Computed values

1. ordered Mg0.5Zn0.5O in Pmma: GW (G0W0 from r2SCAN) calculated band gap 4.89 eV; vs expt.: Mg0.5Zn0.5O (alloy): band gap = 4.5 eV (film)
2. CaF6Ti in C2/m: DFT-r2SCAN calculated band gap 5.39 eV
3. Br2IInK in P1: DFT-PBEsol calculated band gap 0.62 eV
4. CoNiPt2, thin (100)-oriented layer, ~9 Å slab cut parallel to {110} of the tetragonal parent structure, with Ru occupying the outermost Pt sites: DFT-HSE06 calculated band gap 0.00 eV
5. Ir2PbSn in Amm2: optB86b-vdW calculated band gap 0.00 eV
6. Ag3CuSe6Si2 in P1: DFT-PBEsol calculated band gap 0.00 eV
7. B2Ir2Y in Fddd: HSE12 calculated band gap 0.00 eV
8. MgYPt2 in Fm-3m, (110) surface, 9.4 Å film: DFT-HSE06 calculated band gap 0.00 eV
9. Bi2Nb4Si, thin (100)-oriented layer, approximately 10 Å thick, indexed in the ordered unit cell, with Ti on the outermost Nb sites: DFT-HSE06 calculated band gap 0.00 eV
10. AuFeSb4 in P2_1/c, (010) surface plane, film 12.8 angstroms in thickness: DFT-HSE06 calculated band gap 0.00 eV
11. Cs4O4Pt in C2/m, (010) surface plane, film 6.6 angstroms in thickness: DFT-HSE06 calculated band gap 1.18 eV
12. KMnO5Y2 in Immm: HISS (remark: doubtful) calculated band gap 2.13 eV
13. half-Heusler AuSnTm: DFT-HSE06 calculated band gap 0.00 eV
14. Ru4ScZr3 in R-3m: HSEsol calculated band gap 0.00 eV
15. HfMgN2 in R-3m, (10-10) surface plane, film 5.5 angstroms in thickness: HSE03 (remark: doubtful: the gap is so narrow that the bands may be crossed or inverted) calculated band gap 0.14 eV
16. Ca2N2Rh in I4/mmm: optB88-vdW calculated band gap 0.00 eV
17. Al2SiTe in I-42d, (110) surface, 14.7 Å film: mBEEF calculated band gap 0.87 eV
18. CoRuY2 in Fm-3m, (110) surface plane, film 14.1 angstroms in thickness: DFT-HSE06 calculated band gap 0.00 eV
19. Al3Co3Li3Nb2V in Cc: DFT-HSE06 calculated band gap 0.64 eV
20. Ru2Ta3W in P4/mmm, (101) surface plane, film 9.0 angstroms in thickness: HISS calculated band gap 0.00 eV
21. ordered Mg0.5Zn0.5Hf2 in P4/mmm, (101) surface plane, film 12.2 angstroms in thickness: DFT-HSE06 calculated band gap 0.00 eV
22. C2Nb2V, thin (001)-oriented layer, thickness: approx. 11 Å, indexing: ordered cell: optB88-vdW calculated band gap 0.00 eV
23. NbV4Pt5 in P4/mmm: DFT-r2SCAN calculated band gap 0.00 eV
24. Cu3FePt in Cm: DFT-PBEsol calculated band gap 0.00 eV
25. PbSeSn4Te4 in I4/mmm, (100) surface plane, film 6.6 angstroms in thickness: rev-vdW-DF2 calculated band gap 0.00 eV
26. O8Sr2Zr3 in C2/m: DFT-HSE06 calculated band gap 5.56 eV
27. NbW in P4/nmm: WC calculated band gap 0.00 eV
28. O12Ru2Y5 in C2/m: PBEsol+DMFT calculated band gap 0.00 eV
29. PtPd2Ag6 in C2/m, (100) surface, 16.9 Å film: vdW-DF3-opt2 calculated band gap 0.00 eV
30. Cu2Ga4P2SSe3 in C2: DFT-PBEsol calculated band gap 0.23 eV
31. AgPd2Sr2 in P4/mbm, (100) surface plane, film 11.1 angstroms in thickness: WC calculated band gap 0.00 eV
32. Al2BiSb in I-42d: sX-LDA calculated band gap 0.75 eV